crystal & symmetry & method & ΔH$_{f}$ [eV per atom] \\
\hline
GaOF & Pmmn & r2SCAN+rVV10 & -2.4 \\
MgNiPdF$_{6}$ & P4$_{2}$nm & r2SCAN+U & -2.5 \\